First-principles data

Calculations on Na2LaSbTe3S (space group Pm) with r²SCAN (remark: doubtful) yield a CBM effective mass of 0.28 m0.